Computed values

We ran PBEsol on the tetragonal Cr-Pd compound CrPd4(110) surface [I4/m, #87] (t_film = 12.9 Å) (remark: not the ground state) and found that its vacuum work function is 4.73 eV.
We ran LDA on the TiNiSi-type MnCoGe(010) surface (t_film = 3.7 Å) and found that its vacuum work function is 4.21 eV.
When the (110) facet of tetragonal Au5Ag4Ge (gold silver germanide) [P4/mmm, #123] (t_film = 8.2 Å) is calculated with r2SCAN, the vacuum work function is 4.61 eV.
We ran LDA on the (11-20) facet of hexagonal VMo2CrN4 (vanadium molybdenum chromium nitride) [P-6m2, #187] (t_film = 5.5 Å) and found that its vacuum work function is 4.61 eV.
We ran HISS on the rhombohedral Pt-Sn compound Pt2Sn3(10-11) surface [R-3c, #167] (t_film = 11.1 Å) and found that its vacuum work function is 4.48 eV.
We ran TASK on the tetragonal Fe-Pd-Cu compound FePd2Cu(100) surface [I4/mmm, #139] (t_film = 9.7 Å) and found that its vacuum work function is 4.08 eV.
When a 2D slab of monoclinic TiMn2S6 (titanium manganese sulfide) [C2/m, #12] (2L) is calculated with rVV10, the vacuum work function is 5.92 eV.
When the rhombohedral Sc2SbTe(11-20) surface [R-3m, #166] (t_film = 6.2 Å) is calculated with r2SCAN+SOC, the vacuum work function is 3.72 eV.
We ran PBEsol on the tetragonal TaSiP(100) surface [P4/nmm, #129] (t_film = 6.8 Å) and found that its vacuum work function is 4.73 eV.
When the (010) surface of HfNbCoSi2 [C2/m] (3.8 Å film) is calculated with r2SCAN+rVV10, the vacuum work function is 4.52 eV.
We ran PBEsol on the rhombohedral Ni-Cu-Al compound NiCuAl2(11-20) surface [R3m, #160] (t_film = 6.8 Å) and found that its vacuum work function is 4.26 eV.
When the (11-20) facet of rhombohedral La2ZnCrO6 (lanthanum zinc chromium oxide) [R-3, #148] (t_film = 8.3 Å) is calculated with PBEsol, the vacuum work function is 4.41 eV.
We ran r2SCAN+SOC on the (101) surface of PtAl4Ge [P4/mmm] (6.9 Å film) and found that its vacuum work function is 3.90 eV.
We ran HSE06 on the (001) facet of tetragonal HfTiSi (hafnium titanium silicide) [P4/nmm, #129] (t_film = 14.5 Å) and found that its vacuum work function is 3.33 eV.
When the (010) facet of monoclinic Ti2Se3 (titanium selenide) [P21/m, #11] (t_film = 8.8 Å) is calculated with GAM, the vacuum work function is 4.61 eV.
We ran HSE06 on the (100) facet of monoclinic Zr3W3N4 (zirconium tungsten nitride) [C2, #5] (t_film = 3.9 Å) and found that its vacuum work function is 3.21 eV.
When the (001) surface of TiCuSb [I4/mmm] (13.4 Å film) is calculated with HSE06, the vacuum work function is 3.67 eV.
When the (001) surface of TaW2Mo8 [C2/m] (11.9 Å film) is calculated with optPBE-vdW, the vacuum work function is 4.17 eV.
When the (100) facet of monoclinic TaV5C4 (tantalum vanadium carbide) [C2/m, #12] (t_film = 18.4 Å) is calculated with HSE06, the vacuum work function is 4.42 eV.
When the rhombohedral Ba-Pt-Zn-In compound BaPtZnIn(11-20) surface [R3m, #160] (t_film = 4.5 Å) is calculated with PBEsol, the vacuum work function is 2.86 eV.
When the (100) surface of La3Fe2B2N3 [I4/mmm] (5.5 Å film) is calculated with r2SCAN, the vacuum work function is 2.80 eV.
When the (110) surface of L10 FeNi [P4/mmm] (10.5 Å film) is calculated with r2SCAN, the vacuum work function is 4.58 eV.
We ran HSE12s on the hexagonal La-Ir-Pt-Sn compound La3Ir2PtSn3(10-10) surface [P-62m, #189] (t_film = 13.0 Å) and found that its vacuum work function is 2.73 eV.
We ran PBEsol on the trigonal Zr2TaC2N(11-20) surface [P3m1, #156] (t_film = 4.8 Å) and found that its vacuum work function is 3.57 eV.